Simulation summary

La2Rh4Ge3Si (P-4m2), Au substituting for Rh (site 1 of 3), 1 in 16 | DFT-PBEsol | D(E) averaged from about 0.4 eV below to about 0.4 eV above EF 0.632 states/eV per atom